DFT results

Task: estimate the r2SCAN+rVV10 result for the band of the N-C stretch of CH3 bonded to N (mixed with the N-C stretch of CH2 bonded to C and N; the higher in wavenumber of 2 such; one mode per cell) at the reacting site before the step (O)2Hf(NEtMe)2* + H2O → (O)2Hf(NEtMe)(OH)* + HNEtMe (earlier: Hf(NEtMe)4 binds at O-H and loses NEtMe as HNEtMe, then the grafted group loses NEtMe as HNEtMe to another O-H) on amorphous SiO2 with a surface OH density of 4.1 nm⁻² (lateral cell size 1.5 nm²) (remark: such values missed their lab check in r2SCAN+rVV10; one small patch, and a learned potential made the glass).
Answer: harmonic frequency 1156 1/cm